Computed values

Compound	Symmetry	System	Theory	Remark	Equilibrium activation energy for diffusion by the Ni vacancy mechanism, relative to its most stable site (Ni-rich limit) [eV]	Activation energy for Ni-vacancy-mediated diffusion at equilibrium under Al-rich conditions, referenced to the most stable site [eV]
NiAl (nickel monoaluminide)	No. 221	Rh solute, Δμi ≤ 0 and vacancy E_f ≥ 0 as the only bounds on the rich limits, no limits from other compounds	RPBE on r²SCAN geometries	the same calculation in r2SCAN missed its lab check	3.82	2.78